Simulation summary

Crystal & Space group & System & Theory & Remark & Result \\
\hline
h-BN & - & N–vacancy complex (N_{B}–V_{B}), at the measured lattice, charge -2, spin 1/2, about C1 symmetry, nucleus: B with 3 N at 1.42 to 1.52 Å, 2.55 Å from the atom with the most spin & hybrid DFT (HSE06) & - & ¹¹B quadrupolar coupling constant CQ 3.77 MHz; EFG asymmetry (Vxx − Vyy)/Vzz 0.46; net spin within the atom's Voronoi cell 0.023 electrons; local s-channel spin population (PAW-sphere projection) 0.001 electrons; spin-up minus spin-down p occupation in the atom's PAW sphere 0.012 electrons \\
wurtzite GaN & P63mc & B–Sc complex (B_{Ga}–Sc_{Ga}), charge +1, spin 1/2, about Cs symmetry, nucleus: Sc with 4 N at 2.05 to 2.16 Å, part of the defect, 3.17 Å from the atom with the most spin & DD-PBE0 on HSE06 geometries & transition-metal guests' couplings missed their lab check & ⁴⁵Sc isotropic hfc constant -0.82 MHz; axial ⁴⁵Sc HFC parameter b (A∥ = A_iso + 2b) 0.38 MHz \\
quartz-type GeO2 & - & Hf–Si complex (Hf_{Ge}–Si_{Ge}), charge +1, spin 1/2, about C1 symmetry, nucleus: Ge with 4 O at 1.73 to 1.74 Å, 4.4 Å from the atom with the most spin & hybrid DFT (HSE06) & HSE06, which gave the structure, may spread the hole too far; the isotropic part lacks core polarization & ⁷³Ge A-tensor principal component with the smallest absolute value 1.28 MHz; ⁷³Ge A-tensor principal component (second largest in magnitude) 1.35 MHz; largest-magnitude principal value of the ⁷³Ge hyperfine tensor 1.41 MHz \\
Be & P63/mmc & pure shear stress on the (0001) plane in the [1-100] direction & DFT (r2SCAN) & not checked against measurements & engineering shear strain at peak shear stress 14 % \\
clean α-Al2O3(0001) & - & etch step CF4(g) → CF2 (on 1 O) + 2 F (each on 1 Al), with the surface's O-Al formed, and O-Al parted (CF4 breaking its C-F bond), surface area of 1.37 nm² per cell & r2SCAN+rVV10 & not checked against measurements & reactant adsorption energy before reaction (negative means binding) -0.45 eV; reaction energy from the separated reactants to the product -2.52 eV \\
reaction MoH2Cp2* → MoHCp2* + H* on Mo(321) precovered with 1.8 (Cp) per nm² & - & in-plane cell area 1.67 nm² & optB88-vdW//rev-vdW-DF2 & the same calculation in rev-vdW-DF2 missed its lab check on clean surfaces' barriers; an adsorbate's ring lies on the surface, and has nearly left its metal; an adsorbed state may be short-lived; it may split as it lands & activation energy from the adsorbed reactant 0.02 eV \\
adsorbed Mn cluster of size n = 3 on Cu(100) & - & most stable structure located, not reacted with the substrate & r2SCAN+rVV10 & this method missed its lab check & island binding energy per atom with respect to well-separated adatoms (> 0 if bound) 0.20 eV; dissociation energy for loss of one atom as an isolated adatom 0.31 eV; E_bind per atom, free-atom reference (positive = stable) 3.02 eV \\
Ni(acac)2 + SiH2I2 → Ni(acac)I + SiH2IOC(CH3)(CHC(CH3)(O)) (gas phase) & - & acac: acetylacetonate & ωB97X-D3(BJ) & - & length of the reacting Si–I bond in the second reactant 2.41 angstrom; MBO of the reacting Si–I bond in reactant 2 1.18; silicon partial charge in reactant 2 (Hirshfeld scheme) 0.24 e \\
amorphous In-Zn-O with In:Zn = 1:5 & - & O atom (bonded to 1 In and 3 Zn; 3.23 Å from the defect) at an O vacancy (charge 0; the missing O was bonded to 4 Zn; nearest metals Zn at 1.6 Å, Zn at 1.8 Å, Zn at 1.8 Å, Zn at 2.2 Å and Zn at 2.7 Å) & DFT (r2SCAN) & such values missed their lab check; a learned potential made the glass; it may ionize in a larger cell; the sign means little, as η is near 1 & ¹⁷O quadrupolar coupling constant C_Q -2.54 MHz; electric-field-gradient (EFG) asymmetry η 0.95 \\
Mo diffusion along the coincidence interface of Ir(111) with O-terminated α-quartz SiO2(0001) & - & matched at 13:4 surface cells, rotated by 13.9°, SiO2 strained by -0.4% and -0.4% & DFT (r2SCAN) & this method missed its lab check; an idealized interface; metastable, as the host can rebuild around the defect & Mo interstitial(cy) migration barrier along [-101] 1.87 eV; Mo interstitial(cy) migration barrier along [1-21] 1.87 eV \\
gaseous IrCp(CO)(NCMe) & - & name: (acetonitrile)(carbonyl)(cyclopentadienyl)iridium & ωB97M-V//ωB97X-D3(BJ) & - & Ir 5d character of the excess-electron orbital in the relaxed anion 51 %; C 2p character of the excess-electron orbital in the relaxed anion 34 %; N 2p character of the excess-electron orbital in the relaxed anion 8 %; O 2p character of the excess-electron orbital in the relaxed anion 5 %; RMS orbital radius of the additional electron in the relaxed negative ion 2.0 angstrom \\
m-ZrO2 & - & C–C complex (C_{O}–C_{O}), charge +1, spin 1/2, on the O site with 3 Zr at a mean 2.09 Å and the O site with 3 Zr at a mean 2.09 Å, about C1 symmetry, nucleus: Zr with 6 O at 2.06 to 2.22 Å and 1 C at 2.38 Å, 2.38 Å from the atom with the most spin & hybrid DFT (HSE06) & hardly checked against measurements for such a metal; much of the isotropic part may be the PAW potential's error; the isotropic part is numerically unsure by about 3 MHz; the orbital term is left out, and may be large; the isotropic part lacks core polarization & ⁹¹Zr isotropic hyperfine coupling constant 12.9 MHz \\
AlN(10-10) with OH and H coadsorbed one per site on all first-layer Al and N atoms respectively & - & band of the Al-O stretch of O bonded to Al and Hf (mixed with the Hf-O stretch of O bonded to Al and Hf; one mode per cell) at the reacting site after the step O-H* + HfCl4 → O-HfCl3* + HCl, in-plane cell area of 0.9 nm² & DFT-PBEsol & the product may have lower forms & wave number (harmonic) 900 cm^-1 \\
one Pt adatom on Si(111):F (one F on each surface Si) & - & - & HSE06//r2SCAN+rVV10 & the same calculation in r2SCAN+rVV10 missed its lab check on barriers; the adatom is metastable, as it's lower once it enters or rearranges the surface; it lies within the top layers, so is no ordinary adatom; the saddle lies beneath the surface; an idealized termination & minimum activation energy for surface diffusion by hopping 0.536 eV \\
first transition state in the aqueous oxidation of the Si-Ge bond of SiH3-GeH3 (a cluster model of SiGe) by H2O2 with F⁻ & - & 3 further explicit waters, etchant at 1 mol/L, its parts already together, multistep oxidation; at this point: Si-O forms and 2 H transfers & B3LYP-D4/C-PCM & - & Si–Ge(leaving group) distance 2.389 angstrom; magnitude of the imaginary wavenumber 158 cm^-1; r(Si–O, forming) 2.260 angstrom; forming bond–leaving group bond angle 88 ° \\
amorphous SiO2 surface carrying 4.1 × 10¹⁴ OH/cm² & - & band of the Si-O stretch of O bonded to Hf and Si (mixed with the Si-O stretch of OH bonded to Si; antisymmetric Hf-O stretch of O bonded to Hf and Si; the lower in wavenumber of 2 such; one mode per cell) at the reacting site after the step O-H* + O-HfCl3* → (O)2HfCl2* + HCl (earlier: HfCl4 binds at O-H and loses Cl as HCl), in-plane cell area of 1.5 nm² & DFT-PBEsol & not checked against measurements; one small patch, and a learned potential made the glass; the product may have lower forms; rough, from few k-points & IR intensity per cell summed over both in-plane directions 770 km/mol \\